Calculated properties

1. CuMg2GaSe4 (Pmn21): a fit to the RPA's screening (on r2SCAN's bands) screening parameter 1.18 Å⁻¹
2. La₃IrCd₃ (Fd3̄m, No. 227): r²SCAN magnetization M 0.0 μB/atom
3. BaSn3O4 (P-62c), interstitial Ni: r2SCAN, against HSE06's band edges donor energy level below the bottom of the conduction band 1.51 eV, acceptor ionization energy ΔEA from the valence band edge 2.05 eV, depth ΔE of the deepest defect level from the closer of Ec and Ev 1.05 eV
4. V3GeC (Cmcm), (130) surface: r²SCAN work function Φ 4.5 eV
5. ScGa₃S₆ (R3, No. 146): r²SCAN modulus of rigidity 27 GPa, E 73 GPa
6. Cu₂CdSiSe₃S (Cm, No. 8): DD-r2SCANH with spin-orbit coupling DD-r²SCANH Eg(min. direct) − Eg(fundamental) 0.00 eV
7. AgPtSbS₂ (Cmc2₁, No. 36): HSE06 calculated VBM–CBM gap 0.7 eV
8. Mg₂Pt₅Ge (Cmmm, No. 65), (111) face: r²SCAN work function Φ 4.7 eV
9. Nb₃B₄ (Immm, No. 71): GGA-PBEsol magnetization M 0.0 μB/atom
10. Hf₇Pd₁₆CuSn₈ (Fm3̄m, No. 225): r²SCAN V/N 17 Å³ per atom
11. hausmannite (manganese(II,III) oxide): HSE06 heat of formation -2.0 eV per atom [experimental value: formation enthalpy = -1387.8 kJ/mol, or -2.0548 eV/atom (298 K)]
12. Sr9Sn3O2 (P-3m1), (01-12) surface: r²SCAN γ_surf 0.6 J m⁻²
13. ThTe₃ (thorium tritelluride) (Cmcm, No. 63): r2SCAN+rVV10 bulk modulus B 42 GPa
14. Gd₃SbO₃ (C2/m, No. 12): HSE06 calculated VBM–CBM gap 1.1 eV
15. Sc₂VPd₉ (P4/mmm, No. 123): r²SCAN magnetization M 0.0 μB/atom
16. perovskite YRuO₃, Si interstitial (Siᵢ): r²SCAN (remark: with the framework broken) binding energy Eb of one inserted Si atom -0.24 eV